[Boltzmann equation in r²SCAN] Ba2HgTe3 [#62], temperature: 300: mean lattice thermal conductivity at 300 K by the Boltzmann equation in r2SCAN = 0.57 W/(m K), lattice thermal conductivity in its worst direction at 300 K by the Boltzmann equation in r2SCAN = 0.45 W/(m K), ratio of the best direction's lattice thermal conductivity to the worst's at 300 K by the Boltzmann equation in r2SCAN = 1.66, mean width of the phonons, as a share of their frequency, in r2SCAN at 300 K = 3.9 %, share of the lattice thermal conductivity that is tunnelling between modes in r2SCAN at 300 K = 23 %
[Boltzmann equation in r²SCAN] TiPdPb [F-43m], temperature: 300, grain: 50: mean lattice thermal conductivity at 300 K by the Boltzmann equation in r2SCAN = 9.12 W/(m K), lattice thermal conductivity in its worst direction at 300 K by the Boltzmann equation in r2SCAN = 9.12 W/(m K), ratio of the best direction's lattice thermal conductivity to the worst's at 300 K by the Boltzmann equation in r2SCAN = 1.00, mean width of the phonons, as a share of their frequency, at 300 K by the Boltzmann equation in r2SCAN = 1.10 %, share of the lattice thermal conductivity that is tunnelling between modes at 300 K by the Boltzmann equation in r2SCAN = 1.00 %, mean lattice thermal conductivity in grains of 50 nm at 300 K by the Boltzmann equation in r2SCAN = 2.99 W/(m K)
[Boltzmann equation in r²SCAN] Ge7O16Ti [#65], temperature: 300: mean lattice thermal conductivity at 300 K by the Boltzmann equation in r2SCAN = 27.33 W/(m K), lattice thermal conductivity in r2SCAN at 300 K in the worst direction = 25.3 W/(m K), ratio of the best direction's lattice thermal conductivity to the worst's at 300 K by the Boltzmann equation in r2SCAN = 1.23, mean width of the phonons, as a share of their frequency, at 300 K by the Boltzmann equation in r2SCAN = 1.10 %
[Boltzmann equation in r²SCAN] Ca3Mg2N2O2 [#166], temperature: 300, grain: 20: mean lattice thermal conductivity at 300 K by the Boltzmann equation in r2SCAN = 11.79 W/(m K), lattice thermal conductivity in its worst direction at 300 K by the Boltzmann equation in r2SCAN = 9.69 W/(m K), ratio of the best direction's lattice thermal conductivity to the worst's at 300 K by the Boltzmann equation in r2SCAN = 1.33, mean width of the phonons, as a share of their frequency, at 300 K by the Boltzmann equation in r2SCAN = 1.68 %, share of the lattice thermal conductivity that is tunnelling between modes at 300 K by the Boltzmann equation in r2SCAN = 5.37 %, mean lattice thermal conductivity in r2SCAN at 300 K in grains of 20 nm = 6 W/(m K)